Q: What does LAK on r2SCAN geometries give for an O atom (bonded to 4 Zn; 3.75 Å from the defect) at interstitial H (charge -1; as H on metal; nearest metals Zn at 1.8 Å, Zn at 1.8 Å, Zn at 2.6 Å, Zn at 2.8 Å and Zn at 2.8 Å) in amorphous Ga-Zn oxide (Ga:Zn = 1:5) (remark: such values missed their lab check; a learned potential made the glass; usually not the lowest form at this charge; the sign means little, as η is near 1)?
A: The quadrupole coupling C_Q of ¹⁷O is -1.19 MHz.

Task: estimate the rev-vdW-DF2 result for the MoOCl3–Cl bond-breaking step MoOCl4* → MoOCl3* + Cl* on Si-terminated t-MoSi2(112) with 6.5 CH3 nm⁻² preadsorbed (periodic surface cell of 1.24 square nanometres) (remark: this method missed its lab check on clean surfaces' barriers; the layer has a lower arrangement that the search missed; the barrier may be too high, as the path starts above the reactants' lowest state; the surface itself rearranges; the layer rearranges into a higher form than its reference, and a lower one may exist; may include a further rebuilding of the surface).
Answer: energy of the transition state less that on the clean surface, both relative to the gas 1.81 eV

Q: What does r2SCAN-D4/SMD//B3LYP-D4 give for the oxidation by aqueous H2O2 of the Si–Si bond in silicon modeled as a Si(OH)3–Si(SiH3)3 cluster (pathway other than the lowest located, oxidation via two or more elementary steps, 3 additional waters treated explicitly, 1 molar etchant) (remark: this method missed its lab check)?
A: The Gibbs energy barrier at 25 °C (largest rise from the reactants or any minimum reached first) is 66.4 kJ/mol.

Task: estimate the detailed balance with unit sticking on optB88-vdW//rev-vdW-DF2 result for HCl adsorbed on Al/Cu-terminated θ-CuAl2(101) (remark: the same calculation in rev-vdW-DF2 missed its lab check on binding energies).
Answer: log10 of the desorption rate constant in s⁻¹ (200 °C) 11.2, log10 of the desorption rate constant in s⁻¹ (300 °C) 11.7 and log10 of the desorption rate constant in s⁻¹ (400 °C) 11.9

Task: estimate the HSE result for the vacancy complexed with substitutional Si in Ge (total magnetization (μB): 2 for q = -2, 1 for q = -3) (remark: the spin is unsure; the pair isn't bound at some charges; depends on the cell's size; such energies were too low in their lab check).
Answer: vertical emission energy if radiative (electron capture at charge -2) 0.15 eV, vertical photoionization energy (electron release from charge -3) 0.28 eV, vertical emission energy if radiative (hole capture at charge -3) 0.51 eV and vertical photoionization energy (hole release from charge -2) 0.64 eV

Task: estimate the RPBE on r2SCAN geometries result for a Be substitutional on Al in tetragonal Ru2Al3 in I4/mmm, no. 139 (lowest of the nonequivalent sites, elemental-reference or zero-vacancy-energy bounds for the rich limits, equilibrium with other compounds disregarded) (remark: not checked against measurements).
Answer: solution energy (Ru-rich, Be from bulk Be) -0.31 eV and solution energy (Al-rich, Be from bulk Be) 0.81 eV

Task: estimate the r2SCAN+rVV10//rev-vdW-DF2 result for Al(CH3)2(ads) on RuAl(100) (Al-term., 11.2 CO/nm² preadsorbed) (periodic surface cell of 1.07 square nanometres) (remark: the same calculation in rev-vdW-DF2 missed its lab check on clean surfaces; the layer rearranges into a higher form than its reference, and a lower one may exist; an adsorbed state may be short-lived; it binds differently on the clean surface).
Answer: change in adsorption energy from the clean surface (positive if weaker) 1.05 eV

Q: What does G0W0@ωB97X-D3(BJ)//ωB97X-D3(BJ) give for gaseous YCp (name: (cyclopentadienyl)yttrium) (remark: not checked against measurements; a ground state's spin is unsure)?
A: The binding energy of occupied level 1 (counted from the highest, with levels of like energy grouped) is 5.5 eV, the binding energy of occupied level 2 (counted from the highest, with levels of like energy grouped) is 9.3 eV, the binding energy of occupied level 3 (counted from the highest, with levels of like energy grouped) is 13.4 eV, the binding energy of occupied level 4 (counted from the highest, with levels of like energy grouped) is 13.5 eV, the binding energy of occupied level 5 (counted from the highest, with levels of like energy grouped) is 14.0 eV and the binding energy of occupied level 6 (counted from the highest, with levels of like energy grouped) is 17.8 eV.